Compound, Case, Theory, Force pulling the SiCl3 back (at 20.59 fs) [eV/Å], Force pulling the SiCl3 back (at 44.79 fs) [eV/Å], Force pulling the SiCl3 back (at 73.39 fs) [eV/Å], Force pulling the SiCl3 back (at 112.99 fs) [eV/Å], Force pulling the SiCl3 back (at 194.39 fs) [eV/Å]
H-terminated Si(100)-(2×1) (one H per dimer atom) after addition of 5.1 HCl per nm², "recoil ejection of SiCl3 from the surface, kick along the outward normal to the group SiCl3 as a whole, which has 1 Si-Si bond to the surface and whose Si lies 1.07 Å below the highest atom, 1.18 nm² cell at 0 K, one trajectory after a recoil of 4.402 eV", r2SCAN molecular dynamics, 1.93, 2.11, 2.13, 1.83, 0.24